Task: estimate the r²SCAN result for solute Ti atoms in orthorhombic molybdenum carbide (Mo2C) [Pbcn] (chemical potentials bounded by the elemental phases or spontaneous vacancy formation, competing compounds not considered) (remark: not checked against measurements).
Answer: equilibrium activation energy for diffusion by the interstitial mechanism, relative to its most stable site (Mo-rich limit) 6.66 eV and equilibrium activation energy for diffusion by the interstitial mechanism, relative to its most stable site (C-rich limit) 6.91 eV